Calculated properties

| Formula | Space group | Case | Theory | Remark | Result |
|---|---|---|---|---|---|
| initially bare Mo(110), then modified (added N: 4.8 per nm²) | - | recoil ejection of MoN from the surface, kick along the outward normal to the group MoN as a whole with ligands that it shared with its neighbours, which has 10 Mo-Mo, 1 Mo-N and 2 N-Mo bonds to the surface and whose Mo lies 0.94 Å below the highest atom, 0.84 nm² cell at 0 K, one trajectory after a recoil of 10.92 eV, the departing fragment being the kicked atoms with any ligands that hung on them, less any that have broken away | r²SCAN molecular dynamics | - | perpendicular kinetic energy of the ejecting fragment, t = 13.41 fs 8.95 eV; perpendicular kinetic energy of the ejecting fragment, t = 26.62 fs 6.55 eV; perpendicular kinetic energy of the ejecting fragment, t = 43.37 fs 4.48 eV; perpendicular kinetic energy of the ejecting fragment, t = 59.32 fs 4.62 eV; perpendicular kinetic energy of the ejecting fragment, t = 78.97 fs 3.54 eV; perpendicular kinetic energy of the ejecting fragment, t = 104.23 fs 1.09 eV |
| 3C-SiC | F-43m | Y on Si's site, charge -1 | PBEsol (partly with r²SCAN force constants) + T-matrix | not checked against measurements; the defect's scattering is probably a little low; a charged defect's resonance can depend on the cell's size; from a small supercell, whose images affect the defect strongly | lowest resonance frequency of phonon scattering from scattering phase shifts, sharp and broad resonances alike 4.0 THz |
| aqueous-phase Si–O bond cleavage of Si(NH2)(OH)2–OSiH3 (silicon oxynitride cluster) by OH⁻ in the presence of N(CH3)4⁺ | - | associative mechanism, 3 additional explicit waters, preformed etchant complex at 1 mol/L | ωB97M-V/C-PCM//B3LYP-D4 | this method missed its lab check | G(TS4) − G(separated reactants) for Si-O cleavage at 25 °C 27.7 kJ/mol; ΔG(separated reactants → product complex) at 25 °C -25.8 kJ/mol |
| 2H-molybdenum disulfide | P6_3/mmc, hexagonal | H_{i}-Cl_{S} pair, 2H phase, experimental lattice parameters, -1 charge state, Cs symmetry | DFT-PBEsol | - | average distance between the defect H and its 2 neighbouring Mo atoms in a supercell of 72 lattice sites sampled at a single k-point 1.830 Å |
| monoclinic ZrO2 | P21/c | C on O's site next to N on O's site, charge 0, spin 1/2, on the O site with 4 Zr at a mean 2.21 Å and the O site with 3 Zr at a mean 2.09 Å, about C1 symmetry | DFT-HSE06 | this charge is never the stable one | total net spin on carbon atoms 0.36 electrons; total net spin on nitrogen atoms 0.36 electrons; total net spin on oxygen atoms 0.11 electrons; total net spin on zirconium atoms 0.17 electrons |
| the aqueous cleavage of the In-O bond of In(OH)2(H2O)-OZn(OH)(H2O)2 (a cluster model of an oxide of In, Ga, Zn or Sn, such as IGZO or ITO) by HF2⁻ | - | 3 further explicit waters, etchant at 1 mol/L, an alternative to the lowest path found, a path on which the metal first binds the new group | r²SCAN-D4/SMD//B3LYP-D4 | this method missed its lab check; the metal has fewer neighbors than in many solids, so may react far more easily than its film; the metal may hold too few waters; ωB97M-V's barriers on metals are below measured ones; forms with a further bridge, which can be much lower, were left out | Gibbs free energy barrier at 25 °C (largest rise from the reactants or any preceding minimum) 30.8 kJ/mol |
| hydrolysis of the Hf–O bond in the HfO2 cluster model Hf(OH)F2-OHf(OH)3 by H2O in aqueous solution | - | hydrolytic cleavage in neat water with 3 additional explicit waters | r²SCAN-D4/SMD//B3LYP-D4 | this method missed its lab check; the change with temperature is unreliable; the metal has fewer neighbors than in many solids, so may react far more easily than its film; the metal may hold too few waters; ωB97M-V's barriers on metals are below measured ones; forms with a further bridge, which can be much lower, were left out | log10 of the reaction rate per bond in 1/s from the Eyring equation for pure water at 80 °C 4.5; log10 of the reaction rate per bond in 1/s from the Eyring equation for pure water at 160 °C 5.9 |
| amorphous InGaZnO_x (In/Ga/Zn molar ratio 4/1/1) | - | Zn atom (bonded to 4 O; 2.54 Å from the defect) at interstitial H (charge -1; as a hydroxyl; nearest metals In at 2.5 Å, In at 2.5 Å, Zn at 2.5 Å, In at 2.8 Å and In at 3.0 Å) | DFT-r2SCAN | such values missed their lab check; a learned potential made the glass; metals trap two of the electrons, and in HSE06 such forms are almost never as stable as charge +1; includes a lasting rearrangement of the glass | zinc-67 quadrupolar coupling C_Q -21.8 MHz; EFG asymmetry parameter η 0.48 |
| polar Pca2₁ phase of Hf0.5Zr0.5O2 with 3.12 cat.% Mg and 3.12 cat.% W | - | 0 GPa, one Hf15Zr15MgWO64 quasirandom supercell, lowest of the unconstrained ferroelectric switching paths found, 32 formula units | r²SCAN+rVV10 | - | saddle-point volume per cation site 33.29 Å³; computed bandgap (at the transition state) 3.16 eV |
| non-crystalline Ga-Zn oxide of metal composition Ga:Zn = 5:1 | - | O atom (neighbours Ga at 1.89 Å (which has 4 O), Ga at 1.93 Å (4 O), Ga at 2.07 Å (4 O); 3.15 Å from the defect) at an O vacancy (charge +2; the missing O was bonded to 2 Ga and 2 Zn; nearest metals Ga at 2.2 Å, Ga at 2.4 Å, Zn at 2.5 Å, Zn at 2.8 Å and Ga at 3.4 Å) | LAK with a full core hole on r²SCAN geometries | such values missed their lab check; a learned potential made the glass | O K-edge XAS onset shift vs. the same atom in the defect-free structure -0.06 eV; O K-edge XANES centroid shift (same atom, with defect minus without) 0.13 eV |
| hydroxylated (-111) face of monoclinic-phase HfO2 bearing 2.3 terminal and 2.3 bridging OH groups per square nanometer | - | C atom (in COS; bonded to O and S, and to O of the surface) of reacted COS (turned into CHO2S (with OH from the slab, on Hf)), adsorbate coverage of 0.76 per nm² | r²SCAN ΔSCF on r²SCAN+rVV10 geometries | not checked against measurements; other products may be lower | ΔE_B^IS(C 1s) with respect to C bound to O and S in gaseous COS 0.84 eV |
| θ-Al2O3 | C2/m | Hf on Al's site next to Si on Al's site, charge +1, spin 1/2, on the Al site with 4 O at a mean 1.77 Å and the Al site with 6 O at a mean 1.93 Å, about Cs symmetry, nucleus: O with 1 Si at 1.63 Å and 2 Al at 1.97 Å, 3.4 Å from the atom with the most spin | r²SCAN on HSE06 geometries | this charge is never the stable one | oxygen-17 quadrupole coupling constant (QCC) -3.77 MHz; site spin magnetisation (Voronoi-cell integration) 0.035 electrons |
| non-crystalline In-Zn oxide of metal composition In:Zn = 1:3 | - | O atom (bonded to 1 In and 3 Zn; 2.66 Å from the defect) at an O vacancy with one H 3.9 Å away (charge -1; as H on metal; the missing O was bonded to 1 In and 3 Zn; the metals nearest to the vacant site are Zn at 1.5 Å, Zn at 1.7 Å, Zn at 1.8 Å, Zn at 2.6 Å and Zn at 2.9 Å) | LAK on r²SCAN geometries | such values missed their lab check; a learned potential made the glass; metals trap two of the electrons, and in HSE06 such forms are almost never as stable as charge +1 | NQCC C_Q for ¹⁷O -2.43 MHz |
| rutile titanium dioxide | P4_2/mnm, tetragonal | Co_{Ti}, net magnetization 4 μB (q = -1), 3 μB (q = -2) | HSE06 + one-dimensional multiphonon theory | the spin is unsure; depends on the cell's size; depends on where the coupling is taken; such values missed their lab check badly, and real capture can be far faster | electron capture cross section by direct multiphonon emission at 300 K for the defect in charge state -1 5.5e-21 cm²; electron capture cross section by direct multiphonon emission at 150 K for the defect in charge state -1 1.9e-21 cm²; electron capture cross section by direct multiphonon emission at 450 K for the defect in charge state -1 2.1e-20 cm²; electron capture coefficient C_n at 300 K by direct multiphonon capture, initial charge state -1 6.9e-14 cm³/s; E_a of the electron capture cross section around 300 K, defect initially in charge state -1 0.07 eV |
| a 4-atom Sn cluster on bare GaAs(110) | - | unreacted with the surface | r²SCAN+rVV10 in VASP | this method missed its lab check; the flat form isn't level | energy of the heaped or upright form relative to the flat-lying form 0.10 eV |
| chd adsorbed on Ru(0001) precovered with 11.8 H per nm² | - | 1.02 nm² cell, chd: 1,3-cyclohexadiene | rev-vdW-DF2 | this method missed its lab check on clean surfaces | chemisorption or physisorption energy (negative if bound) -1.74 eV; adsorption energy difference from the bare surface (positive if weaker) 0.73 eV |
| an extra C atom in amorphous W36Si14N50 | - | in one cell, at the highest saddle of the easiest endless path, with nearby atoms N 1.96, W 1.97, W 2.09, W 2.13 Å away, without zero-point energy | RPBE on rescaled r²SCAN geometries | not checked against measurements; a cell of the glass isn't fully settled; the settled glass's own saddles weren't calculated, which makes the barrier unsure; for H in metallic glasses such barriers are mostly above the measured ones; a learned potential made the glass | activation energy of permeation per atom, from diamond 3.41 eV |
| Be substituted at the Ru position in non-crystalline Ru72B28 | - | mean value over the sites sampled | DFT-r2SCAN | not checked against measurements; a learned potential made the glass; sites were chosen for an easy hop of the host's atom | vacancy binding energy, E_b, with a neighbouring Ru vacancy (positive if attractive) -0.18 eV; ΔE‡ for the hop into a neighboring Ru vacancy 0.50 eV |
| zinc-blende indium phosphide | F-43m, cubic | Va_{In}-Se_{P} pair, charge -1, spin 1/2, about Cs symmetry, nucleus: In with 4 P at 2.55 to 2.57 Å, 2.55 Å from the atom with the most spin | r²SCAN on HSE06 geometries | - | site spin magnetisation (Voronoi-cell integration) 0.000 electrons |
| Al3Ni2 | P-3m1, trigonal | He_{i} diffusion, top of the in-plane migration barrier, (001) plane, He in a 2Al+2Ni environment, host Al off-lattice | DFT-r2SCAN | - | QTAIM atomic charge q(He) -0.16 e; V_Bader(He) 5.4 Å³ |
| a-In2O3 | - | reaction In-O + HBr → In-Br + H-O of one molecule with one In-O bond, for cleavage of one 2.07 Å bond chosen for its low transition- and final-state energies, with attack on In bound to 5 O and the leaving O bridging 3 In at 93° and 115° to the cleaved bond | r²SCAN+rVV10 | this method missed its lab check on reaction energies; a learned potential made the glass; other bonds change too; the search is unsure in glasses with a metal; the molecule splits at another bond first; the attacked bond doesn't fully break | reaction free energy (25 °C, 1 bar of each gas) 0.20 eV; reaction free energy (400 °C, 1 bar of each gas) 0.83 eV; reaction free energy (900 °C, 1 bar of each gas) 1.66 eV |
| solid Dy(thd)3(bipy) | - | molecular crystal, space group P-1, 2 formula units per primitive cell | r²SCAN+rVV10//rev-vdW-DF2 | the same calculation in rev-vdW-DF2 missed its lab check on differences between like compounds; melting and decomposition are ignored | decimal logarithm of the saturated vapour pressure in Pa at 25 °C -14.0; decimal logarithm of the saturated vapour pressure in Pa at 175 °C -1.7; decimal logarithm of the saturated vapour pressure in Pa at 225 °C 0.7; decimal logarithm of the saturated vapour pressure in Pa at 275 °C 2.7; subl. temp. (VP = 1 mmHg) 533 K |
| gaseous Ru(C2Me2)(CO)4 | - | name: (2-butyne)tetracarbonylruthenium | G0W0@ωB97X-D3(BJ)//ωB97X-D3(BJ) | not checked against measurements | IE of occupied level 19, numbered from the top with degenerate levels merged 19.3 eV; IE of occupied level 20, numbered from the top with degenerate levels merged 21.7 eV; IE of occupied level 21, numbered from the top with degenerate levels merged 23.6 eV; IE of occupied level 22, numbered from the top with degenerate levels merged 24.8 eV; IE of occupied level 23, numbered from the top with degenerate levels merged 34.8 eV |
| the aqueous equilibrium [WO2(C2O4)(OH)(H2O)]⁻ + C2H2O4 ⇌ [WO2(C2HO4)(C2O4)(H2O)]⁻ + H2O | - | ligand, in any protonation state: oxalate | LC-ωPBE-D3(BJ)/SMD//B3LYP-D4 with no outer waters | not checked against measurements, and ωB97M-V/SMD's mean absolute error on binding constants is 9.3 log units | logarithmic equilibrium constant log K at 25 °C -2.4 |
| non-crystalline In-Ga oxide of metal composition In:Ga = 1:1 | - | metal with a share of the trapped electrons at an O vacancy holding one H (charge -1; with two electrons trapped on metals) | LAK on r²SCAN geometries | such values missed their lab check; a learned potential made the glass; some sites may ionize in a larger cell; some sites aren't minima in HSE06; some sites include a lasting rearrangement of the glass; most sites are probably less stable than at charge +1 | mean abs(C_Q) of ⁷¹Ga for 24 sites with Ga as that atom 24.0 MHz; magnitude of the weakest ⁷¹Ga NMR quadrupolar coupling C_Q among 24 such Ga sites 11.1 MHz; maximum absolute ⁷¹Ga quadrupolar coupling constant C_Q among 24 sites where that atom is Ga 54.0 MHz; standard deviation (1σ) of the magnitude of the ⁷¹Ga quadrupolar coupling constant C_Q over 24 sites where that atom is Ga 9.0 MHz; mean magnitude of the ⁷¹Ga quadrupole coupling constant C_Q over the 15 sites bonded to 3 O 24.7 MHz; mean magnitude of the ⁷¹Ga quadrupole coupling constant C_Q over the 6 sites bonded to 4 O 19.4 MHz |
| gas-phase dissociative electron attachment e⁻ + Ti(NHMe)(NMe2)3 → Ti(NMe2)3⁻ + NHMe | - | - | B2GP-PLYP-D3(BJ)//ωB97X-D3(BJ) | not checked against measurements; a ground state's spin is unsure | thermochemical threshold at 0 K 3.83 eV |
| MgF2(110) | - | ligand transfer F* + SiBr4 → Br* + SiFBr3, which hands Br to a top Mg atom (originally bonded to 5 F), 1.58 nm² cell | rev-vdW-DF2//r²SCAN+rVV10 | r2SCAN+rVV10 missed its lab check on barriers; a more strongly bound state lies off this path | overall barrier including desorption (largest rise from any state to a later one) 0.65 eV |
| CCHCHCHC* → CHCHC* + CHC* on D0₂₃ ZrAl3(110) (Al-terminated) | - | - | RPBE//rev-vdW-DF2 | not checked against measurements | ΔE of reaction with adsorbates at infinite separation 0.44 eV |
| clean AlN(10-10) slab | - | surface Al atom (bonded to 3 N, and to C of the adsorbate; 0.2 Å above the adsorbate-free surface's top heavy atom) beside reacted SiMe3(NHSiMe3) (split into C5H16NSi2 (on Al and N) and CH3 (on Al)), adsorbate coverage of 0.59 per nm² | PBEsol ΔSCF on r²SCAN+rVV10 geometries | its lab check passed, but had no case like this; other products may be lower | ΔE_B(Al 2p3/2) relative to the substrate line 0.33 eV |
| amorphous In-Ga-Zn oxide (In:Ga:Zn = 5:1:3) | - | O atom (bonded to 2 In and 2 Zn; 3.68 Å from the defect) (the lower in coupling of 2 such) at interstitial H (charge -1; as a hydroxyl; nearest metals Zn at 2.5 Å, Zn at 2.8 Å, In at 2.8 Å, In at 2.8 Å and Zn at 2.8 Å) | DFT-r2SCAN | such values missed their lab check; a learned potential made the glass; it may ionize in a larger cell; metals trap two of the electrons, and in HSE06 such forms are almost never as stable as charge +1; includes a lasting rearrangement of the glass; the sign means little, as η is near 1 | NQCC C_Q for ¹⁷O -2.68 MHz; EFG asymmetry parameter η 0.97 |
| amorphous In-Ga oxide (In:Ga = 1:5) | - | O atom (bonded to 3 Ga; 2.69 Å from the defect) at interstitial H (charge -1; as a hydroxyl; nearest metals Ga at 2.2 Å, Ga at 2.3 Å, Ga at 2.3 Å, Ga at 2.6 Å and Ga at 2.7 Å) | DFT-r2SCAN | such values missed their lab check; a learned potential made the glass; metals trap two of the electrons, and in HSE06 such forms are almost never as stable as charge +1; includes a lasting rearrangement of the glass | NQCC C_Q for ¹⁷O 5.92 MHz; EFG asymmetry parameter η 0.30 |
| V_O near the a-La2O3/a-SiO2 interface | - | 5.9 Å into the amorphous SiO2 from interface 1, total charge 0, reaction: Si-Si + H2O → Si-OH + H-Si | DFT-HSE06 | one path at one site in one model; not checked against measurements | activation energy of the forward reaction 1.20 eV; reverse reaction barrier 2.25 eV; reaction energy -1.05 eV |